ZrWMo2O8 (space group Cmc21) by HSE -> computed Eg^dir 2.07 eV, computed SOC-corrected band gap 2.04 eV, density 6.80 g/cm3, E_hull (compound itself excluded from the hull) 84 meV atom⁻¹
ZnAl₅ (space group P6₃/mmc) by r²SCAN -> E_form 0.0 eV/atom
CaNi₂O₄ (space group P2₁/m) by r²SCAN -> maximum local magnetic moment 1.60 Bohr magnetons, Js 0.00 T, ferromagnetic stabilization energy relative to the lowest competing magnetic order -5 meV per magnetic atom
Zr₃TaNi₂ (space group Fd-3m) by r²SCAN -> E_form -0.2 eV/atom
LaBiFe₂O₆ (space group R3) by r2SCAN+U -> volume 12 Å³/atom
CuAgP₄(100) surface (space group P2₁/c) by r²SCAN -> γ_surf 0.4 J m-2
Mg₅ZnSn₆Sb₁₂ (space group P1) by r²SCAN -> incompressibility 42 GPa
CsGe₇P₁₅ (space group R3m) by HSE -> computed Eg^dir 1.51 eV
BaAuO₂ (space group P4/mmm) by r²SCAN -> spectral width of the transparent region above the lowest plasmon frequency 0.07 eV, hyperbolic bandwidth 1.76 eV, chroma √(a*² + b*²) 37, lightness L* 53, CIE a* 36, b* color value (+ yellow, − blue) -8
Zr3B3N (space group R3m) by r²SCAN -> volume 12 Å³/atom
NaGe2As2 (space group R-3m) by r2SCAN+rVV10 -> E_form -0.2 eV/atom
Mg₂GeS₄ (space group Cmcm) by r²SCAN -> magnetic moment per atom 0.0 μB per atom
Ca₂TiNbO₆ (space group P2₁/c) by r²SCAN -> plasma energy along the a direction 3.14 eV, plasma frequency along the b axis 3.11 eV, intraband plasma frequency for c-axis polarisation 3.32 eV
Mg₂HgCdSe₄ (space group I-42m) by r2SCAN+rVV10 -> volume 27 Å³/atom
Fe₄CoNi (space group P3m1) by r²SCAN -> E_form -0.1 eV/atom
Al2VSe2S2 (space group P-3m1) by r2SCAN+rVV10 -> density 3.63 g/cm3, E_hull (compound itself excluded from the hull) 59 meV atom⁻¹, cohesive energy 4.52 eV/atom
silver metasilicate (Ag₂SiO₃) (space group Cmc2₁) by Boltzmann equation in r2SCAN -> average frequency-normalised phonon broadening at 300 K at the r2SCAN level 15.6 %
KInHf₂N₄ (space group R-3m) by HSE -> computed Eg^dir 3.85 eV, density 8.67 g/cm3, E_hull (compound itself excluded from the hull) 101 meV atom⁻¹
Ba2BiMgO6 (space group Fm-3m) by r²SCAN -> RMS Fermi velocity vF,rms 1.43 10⁵ m/s, plasma energy along the a direction 1.52 eV, plasma frequency along the b axis 1.52 eV, intraband plasma frequency for c-axis polarisation 1.52 eV
Hf3TiNi4Ge4 (space group I-42m), (213) surface, no spin by r²SCAN (remark: may be polar) -> γ_surf 2.4 J m-2
AlSb₇O₁₉ (space group C2) by r²SCAN -> volume 11 Å³/atom
Ba₂VWO₆ (space group Fm-3m) by r2SCAN+U -> E_form -2.9 eV/atom
KSbTe₂ (space group R-3m), temperature: 600, bands: hse06, doping: 21 by Boltzmann transport at a constant relaxation time (r2SCAN's bands fitted to HSE06's, with spin-orbit coupling) -> maximum p-type power factor at 600 K (τ = 10 fs) 68.4 μW/(cm K²), maximum p-type power factor along the best axis at 600 K (τ = 10 fs) 99.7 μW/(cm K²), peak σS² along the most favourable axis relative to σS² along the least favourable axis at equal p-type doping (600 K) 17.3
CoAl₅Te₃O₁₈(0001) surface (space group P321), spin polarization neglected by r²SCAN (remark: may be polar) -> γ_surf 1.9 J m-2